Simulation summary

[r²SCAN+rVV10] CrO2(100) [P4_2/mnm] deposited on TmTl(110) [Pm-3m]: work of interfacial separation = 4.40 J/m^2, shortest interatomic distance across the interface = 2.03 angstrom, work function of CrO2 minus that of TmTl = 2.50 eV
[r²SCAN+rVV10 with HSE06 band edges] CoB(001) [Pnma] on top of GdGaO3(110) [Pnma] (remark: this method failed a lab check: a barrier's change between two metals on one substrate; 4f levels left out): n-type SBH = 2.92 eV, p-type SBH = 2.90 eV
[r²SCAN+rVV10 with HSE06 band edges] In(101) [I4/mmm] on top of Ge(100) [Fd-3m] (remark: this method failed a lab check: a barrier's change between two metals on one substrate): n-type SBH = 0.710 eV, p-type SBH = -0.0386 eV; vs observed: In on Ge: Schottky barrier for electrons = 0.64 eV (300 K, n-type)
[r²SCAN+rVV10] HfS2(0001) [P-3m1] deposited on AlNbO4(001) [C2/m]: work of interfacial separation = 0.314 J/m^2, shortest interatomic distance across the interface = 3.08 angstrom, interface dipole Δ = -0.134 eV
[r²SCAN+rVV10 with HSE06 band edges] film of KMgF3(100) [Pm-3m] on YOF(0001) [R-3m]: barrier height for holes going from KMgF3 to YOF = -2.29 eV, barrier height for electrons going from YOF to KMgF3 = 0.847 eV
[DFT (r2SCAN)] AlGaAs2(110) covered by PtGe2: interfacial energy = 0.707 J/m^2
[r²SCAN+rVV10 with HSE06 band edges] R-3m PtCoO2(01-12) on Pnma MoO3(100) (remark: this method failed a lab check: a barrier's change between two metals on one substrate): n-type SBH = 0.257 eV, p-type SBH = 2.95 eV
[DFT (r2SCAN)] BeTe(001) covered by VSi2: interfacial energy = 1.75 J/m^2
[r²SCAN+rVV10 with HSE06 band edges] ZrS2/GeS heterobilayer (remark: this method failed a lab check: barrier for holes): barrier height for holes going from GeS to ZrS2 = 1.25 eV
[r²SCAN+rVV10 with HSE06 band edges] film of NaF(100) [Fm-3m] on PbSe(100) [Fm-3m]: barrier height for holes going from NaF to PbSe = -4.74 eV, barrier height for electrons going from PbSe to NaF = 3.78 eV
[r²SCAN+rVV10 with HSE06 band edges] ThO2(110) covered by V(110): n-type SBH = 1.59 eV
[r²SCAN+rVV10] rutile-type TiO2(110) covered by Ir(001): interlayer distance at the interface = 1.76 angstrom